Calculated properties

Within r2SCAN, PtSi in I4/mcm is found to have an intensity reflection coefficient at 450 nm of 42 %, an intensity reflection coefficient at 550 nm of 34 %, an intensity reflection coefficient at 633 nm of 27 % and an intensity reflection coefficient at 650 nm of 26 %.

Within r2SCAN, LaNiSb in P63/mmc is found to have an intensity reflection coefficient at 450 nm of 35 %, an intensity reflection coefficient at 550 nm of 42 %, an intensity reflection coefficient at 633 nm of 46 % and an intensity reflection coefficient at 650 nm of 47 %.

Within r2SCAN, MgIrPdGa in F4̄3m is found to have an intensity reflection coefficient at 450 nm of 47 %, an intensity reflection coefficient at 550 nm of 53 %, an intensity reflection coefficient at 633 nm of 58 % and an intensity reflection coefficient at 650 nm of 60 %.

Within r2SCAN, V₃B₃C in Cmcm is found to have an intensity reflection coefficient at 450 nm of 50 %, an intensity reflection coefficient at 550 nm of 57 %, an intensity reflection coefficient at 633 nm of 57 % and an intensity reflection coefficient at 650 nm of 58 %.

Within r2SCAN, MgPdPtZn in F4̄3m is found to have an intensity reflection coefficient at 450 nm of 53 %, an intensity reflection coefficient at 550 nm of 58 %, an intensity reflection coefficient at 633 nm of 64 % and an intensity reflection coefficient at 650 nm of 65 %.

Within r2SCAN, Cr₂C in Pnnm is found to have an intensity reflection coefficient at 450 nm of 47 %, an intensity reflection coefficient at 550 nm of 53 %, an intensity reflection coefficient at 633 nm of 61 % and an intensity reflection coefficient at 650 nm of 62 %.

Within r2SCAN, PdIrTe₃ in Cmc2₁ is found to have an intensity reflection coefficient at 450 nm of 45 %, an intensity reflection coefficient at 550 nm of 44 %, an intensity reflection coefficient at 633 nm of 46 % and an intensity reflection coefficient at 650 nm of 47 %.

WMo₂ in I4/mmm was studied in r2SCAN, where its intensity reflection coefficient at 450 nm equals 59 %, its intensity reflection coefficient at 550 nm equals 57 %, its intensity reflection coefficient at 633 nm equals 58 % and its intensity reflection coefficient at 650 nm equals 58 %.

L21 Ni₂VGa was studied in r2SCAN, where its intensity reflection coefficient at 450 nm equals 62 %, its intensity reflection coefficient at 550 nm equals 55 %, its intensity reflection coefficient at 633 nm equals 50 % and its intensity reflection coefficient at 650 nm equals 48 %.

Within r2SCAN, ScZr₂Mn in I4/mmm is found to have an intensity reflection coefficient at 450 nm of 56 %, an intensity reflection coefficient at 550 nm of 63 %, an intensity reflection coefficient at 633 nm of 60 % and an intensity reflection coefficient at 650 nm of 60 %.

Within r2SCAN, HfRu₄Zn₂Ge in P4/mmm is found to have an intensity reflection coefficient at 450 nm of 45 %, an intensity reflection coefficient at 550 nm of 40 %, an intensity reflection coefficient at 633 nm of 46 % and an intensity reflection coefficient at 650 nm of 47 %.

SrLaTi2O6 in I-42m was studied in r2SCAN+U, where its intensity reflection coefficient at 450 nm equals 12 %, its intensity reflection coefficient at 550 nm equals 10 %, its intensity reflection coefficient at 633 nm equals 8 % and its intensity reflection coefficient at 650 nm equals 8 %.

Ti2SbS in R3m was studied in r2SCAN, where its intensity reflection coefficient at 450 nm equals 51 %, its intensity reflection coefficient at 550 nm equals 51 %, its intensity reflection coefficient at 633 nm equals 54 % and its intensity reflection coefficient at 650 nm equals 55 %.

Sc3MoRu4 in R-3m was studied in r2SCAN, where its intensity reflection coefficient at 450 nm equals 57 %, its intensity reflection coefficient at 550 nm equals 59 %, its intensity reflection coefficient at 633 nm equals 60 % and its intensity reflection coefficient at 650 nm equals 60 %.

Within r2SCAN+rVV10, Sr₂PdAuSb₂ in P6̄m2 is found to have an intensity reflection coefficient at 450 nm of 39 %, an intensity reflection coefficient at 550 nm of 43 %, an intensity reflection coefficient at 633 nm of 39 % and an intensity reflection coefficient at 650 nm of 38 %.

Within r2SCAN, YAuSi in P6₃/mmc is found to have an intensity reflection coefficient at 450 nm of 33 %, an intensity reflection coefficient at 550 nm of 46 %, an intensity reflection coefficient at 633 nm of 57 % and an intensity reflection coefficient at 650 nm of 58 %.